Simulation summary

At the BEEF-vdW on rev-vdW-DF2 geometries level, an ordered monolayer of the sulfonic acid C4H10O3S (R-SO3H → RSO3* + ½ H2, R = butyl) on (111) face of bare iridium (areal density 3.93 nm⁻², 1-molecule supercell) (remark: not checked against measurements; a thicker slab probably binds a little more strongly) shows an energy of reaction per attached molecule starting from the unfunctionalised substrate and the gas (negative if downhill) of -0.74 eV.
According to rev-vdW-DF2, an ordered monolayer of the carboxylic acid C13H10O2 (R-COOH → RCOO* + H*, R = biphenyl-4-yl, H* on a surface anion) on bare AlN(10-10) (4.32 molecules per nm², 2 per cell) (remark: not checked against measurements) has an energy of reaction per attached molecule starting from the unfunctionalised substrate and the gas (negative if downhill) of -4.70 eV and an area-normalised energy of reaction between the uncoated substrate and the vapour (negative when exothermic) of -20.3 eV/nm².